DFT results

scalar-relativistic r²SCAN predicts that an isolated pair of neutral N and Hg atoms (lowest electronic state found, positive if the Hg end is positive) has a dipole moment (1.1 Å apart) of 0.10 D, a dipole moment (1.2 Å apart) of 0.90 D, a dipole moment (1.3 Å apart) of 1.61 D, a dipole moment (1.4 Å apart) of 2.18 D, a dipole moment (1.5 Å apart) of 2.63 D and a dipole moment (1.6 Å apart) of 2.99 D.

r²SCAN-D4//ωB97X-D3(BJ) gives the gas-phase ion-pair formation e⁻ + GeCl2Br → GeCl2⁺ + Br⁻ + e⁻ (remark: not checked against measurements) a thermochemical threshold energy at 0 K of 8.28 eV.

LDA predicts that cubic zinc-blende Al0.83Sc0.17N with 4.17% of the cations substituted by La (no applied stress, one SQS realization with cell contents Al38Sc8La2N48) (remark: not checked against measurements) has an energy relative to the wurtzite phase of 74.4 meV per formula unit.

TASK on r²SCAN geometries gives Si3Ge (space group P-4m2) with 4.17% of the Si atoms replaced by In (1.5×10²¹ cm⁻³) (ordered alloy, periodic array of neutral dopants, site beside 2 Si and 2 Ge, at the undoped r2SCAN lattice, site symmetry mm2, no spin-orbit coupling) (remark: the same calculation in HSE06 missed its lab check; another form is close in energy, and other methods may prefer it; the mass is rough, as the band is strongly mixed) an optical effective mass of the holes of 0.349 m_e and a unscreened plasma energy of 2.44 eV.

r²SCAN+rVV10 gives the reaction O-H* + (O)2GaEt* → (O)3Ga* + C2H6 (later ligand exchange; following O-H* + GaEt3 → O-GaEt2* + C2H6 and then O-H* + O-GaEt2* → (O)2GaEt* + C2H6; the grafted Ga is bonded to two O of the surface) on OH-covered a-SiO2 with 4.1 OH nm⁻² (1.45 nm² slab cell) (remark: one patch of a glass that a learned potential made) a Bader charge of the reacting O atom at the transition state of -1.48 e, a Bader charge of the reacting H atom at the transition state of 0.45 e, a Bader charge of the reacting Ga atom at the transition state of 1.89 e and a Bader charge of the reacting C atom at the transition state of -0.47 e.

r²SCAN-D4//ωB97X-D3(BJ) gives the gas-phase dissociation ZnMe(dmp) → ZnMe + dmp (dmp: 3-dimethylaminopropyl) (remark: not checked against measurements) a bond dissociation energy at 0 K of 3.11 eV.

HSE06 on r²SCAN geometries gives an H atom (of a hydroxyl; nearest O at 1.017 and 1.58 Å; its O has Ga at 1.93 Å (which has 5 O), Zn at 2.12 Å (5 O), In at 2.27 Å (5 O)) at an O vacancy holding two H (charge +2; as one H on metal and a hydroxyl; the missing O was bonded to 2 In, 1 Ga and 1 Zn; nearest metals Zn at 1.9 Å, In at 2.2 Å, Ga at 2.4 Å, In at 2.6 Å and Zn at 3.2 Å) in a-In–Ga–Zn–O with cation ratio In:Ga:Zn = 2:1:2 (remark: such values missed their lab check, which had only other elements; a learned potential made the glass) a quadrupole coupling C_Q of ²H of 0.153 MHz and a field-gradient asymmetry η of 0.02.

ωB97M-V/SMD//B3LYP-D4 gives aqueous-phase hydrolysis of the Si–O linkage in Si(CH3)2(OH)-OSi(OH)3, a cluster mimicking a low-dielectric-constant organosilicate, with the assistance of H3PO4 (3 additional explicit H₂O, etchant at 1 mol L⁻¹, associative reaction path) (remark: this method missed its lab check) a Gibbs energy barrier at 25 °C (largest rise from the reactants or any minimum reached first) of 100.3 kJ/mol, a log10 of the Eyring rate per bond in s⁻¹ (25 °C, 1 mol/L of etchant) of -4.8 and a log10 of the second-order Eyring rate constant per bond in L mol⁻¹ s⁻¹ (25 °C, dilute limit) of -4.8.

HSE06+rVV10 on r²SCAN+rVV10 geometries predicts that a single Cr atom on unsupported monolayer hexagonal BN with one B vacancy at 2% equibiaxial tensile strain (as-landed position, N_sheet = 71 with PBC) has a highest filled level relative to the vacuum (on the atom's side) of -6.01 eV and a lowest empty level relative to the vacuum (on the atom's side) of -1.94 eV.

r²SCAN+rVV10 predicts that a Cl atom (bonded to Si of the surface; one of 2 alike) of reacted HfCl4 (split into Cl2Hf (on N and Si) and 2 × Cl (on Si)) on pristine β-Si3N4(10-10) (adsorbed at an areal density of 0.76/nm²) (remark: other products may be lower) has a bond length Cl-Si (to the surface) of 2.06 Å and a height above the adsorbate-free surface's top heavy atom of 2.5 Å.

RPBE gives cubic GaAs (#216) (compression ∥ [110], all other σij = 0) a true compressive stress (at 0.8% compressive strain) of 0.80 GPa, a true compressive stress (at 2% compressive strain) of 2.09 GPa, a true compressive stress (at 4% compressive strain) of 4.42 GPa, a true compressive stress (at 6% compressive strain) of 7.01 GPa, a true compressive stress (at 8% compressive strain) of 9.73 GPa and a true compressive stress (at 10% compressive strain) of 12.8 GPa.

HSE06 gives Si substituting for O (Si_{O}) in YAG (Y3Al5O12) (#230) (remark: an unsure finite-size correction; the host's gap may be too narrow) a transition level above valence band (+6/+4) of 2.31 eV and a transition level below conduction band (+6/+4) of 3.99 eV.

rev-vdW-DF2//r²SCAN+rVV10 gives the reaction Al* + F* + Ga(NMe2)3(g) → Al(NMe2)* + GaF(NMe2)2(g) at the added Al atom (originally bonded to 5 F) on α-AlF3(01-12) with one added AlF3 unit (1.92 nm² cell) (remark: not checked against measurements) a reaction energy of the ligand's uptake of -0.37 eV.

HISS gives a regular C-C bond with added 2 F near the interface of SiO2 on the polar faces of 4H-SiC (model 4) (distance from interface 1 1.1 Å, within 4H-SiC, (0001) Si-face in contact with SiO2) (remark: one site in one model; the passivant doesn't stay bonded at the defect; not checked against measurements) a binding energy (positive if bound) relative to 2 free F atoms (charge -2 before and after) of 9.21 eV and a binding energy (positive if bound) relative to 2 free F atoms (Fermi level at the CBM of 4H-SiC) of 7.69 eV.

r²SCAN+rVV10 gives a t-HfO2 (112) slab in vacuum (P42/nmc, 8 cation layers) (orientation referred to a 3.6 Å × 3.6 Å × 5.2 Å cell, in-plane strain εxx = εyy = +1.5%, uncovered faces) (remark: the same calculation in HSE06 missed its lab check; it may have no barrier to the lower form; only metastable; the k-mesh can miss a band edge) an ionisation energy (from the bulk band edge, face with the higher vacuum level) of 7.11 eV and an ionisation energy (from the bulk band edge, face with the lower vacuum level) of 6.31 eV.

r²SCAN ΔSCF on r²SCAN+rVV10 geometries predicts that a surface Zn atom (bonded to 3 O; 1.6 Å below the adsorbate-free surface's top heavy atom; one of 2 alike) beside intact adsorbed aniline on hydroxyl-terminated wurtzite ZnO(0001) with bridging OH at a surface density of 5.6 nm⁻² (adsorbed at an areal density of 0.92/nm²) (remark: the slab has an unscreened polarization field; the slab's own field lowers the top's lines by roughly 0.2 eV against the substrate's; its calibration, in a metal, may not carry over; a bond of the surface opens) has a core-level Zn 2p3/2 binding energy (from the vacuum level of the adsorbate-free surface, calibrated to one measured line) of 1024.80 eV.

B2GP-PLYP-D3(BJ)//ωB97X-D3(BJ) gives the gas-phase dissociative ionization e⁻ + InF(OH)2 → In(OH)2 + F⁺ + 2 e⁻ (remark: not checked against measurements) a thermochemical threshold energy at 0 K of 21.91 eV.

ωB97M-V/SMD//B3LYP-D4 with no outer waters gives aqueous [Ga(HP2O7)(OH)(H2O)3]⁻ (octahedral, singlet, ligand bound by 2 phosphoryl O, protonated at phosphoryl O; ligand, in any protonation state: pyrophosphate) an intrinsic atomic orbital charge on Ga of 1.29 e, an intrinsic atomic orbital charge on the HP2O7 ligand of -2.35 e, a mean intrinsic atomic orbital charge per water ligand of 0.18 e, an intrinsic atomic orbital charge on the hydroxide ligand of -0.49 e and an intrinsic atomic orbital charge on the most positive H of 0.445 e.

HSE06 on r²SCAN+rVV10 geometries predicts that wurtzite GaN with 41.7% Sc on the cation sublattice ((0001) film, +3% biaxial strain, one Ga28Sc20N48 SQS) (remark: this method missed its lab check) has a calculated band gap (counting any defect levels) of 3.3 eV.

r²SCAN+rVV10 gives the etch step (*Ge)SiF3 + HF(g) → *GeH + SiF4(g) (HF breaking the last Si-Ge back bond; once the site has reacted with 2 F2; Ge in place of three of the site's Si neighbours) on mono-F-terminated Si(100)-(2×1) (one F bonded to each dimer atom) (lateral cell area of 1.18 nm²) (remark: not checked against measurements) an adsorption energy before reaction (negative if bound) of -0.48 eV and a reaction energy (from the separated reactants to the separated products) of -1.19 eV.

r²SCAN+rVV10 on r²SCAN geometries gives an extra Ir atom in amorphous HfSiO4 (mean over cells' lowest sites) (remark: not checked against measurements; a learned potential made the glass) a transition level above valence band (+3/+2) of 1.29 eV, a transition level above valence band (+2/+1) of 1.59 eV, a transition level above valence band (+1/0) of 2.53 eV and a transition level above valence band (0/-1) of 2.67 eV.

LDA on r²SCAN+rVV10 geometries gives a t-Hf0.5Zr0.5O2 (101) slab in vacuum (P42/nmc, 5 cation layers) (indexing cell: 3.6 × 3.6 × 5.2 Å, cation order: alternating Hf/Zr planes, biaxial strain: +1.5%, adsorbates: none) (remark: not checked against measurements) an energy of the equally strained crystal that it was cut from relative to the bulk monoclinic (P21/c) phase without strain of 109.2 meV per cation.

harmonic transition-state theory on rev-vdW-DF2 gives the surface step MoBr* + H* → Mo* + HBr* on a Mo(111) surface (remark: this method missed its lab check on barriers; probably too high; no saddle, and the path may rise further) a log10 of the forward rate constant in s⁻¹ (200 °C, per site at unit coverages) of -13.2, a log10 of the forward rate constant in s⁻¹ (300 °C, per site at unit coverages) of -8.4 and a log10 of the forward rate constant in s⁻¹ (400 °C, per site at unit coverages) of -5.0.

PW6B95-D3(BJ)//ωB97X-D3(BJ) predicts that the gas-phase addition reaction of WOF4 with NH3 giving W(NH2)(OH)F4 (remark: not checked against measurements) has a reaction enthalpy at 298 K of 4.5 kJ/mol.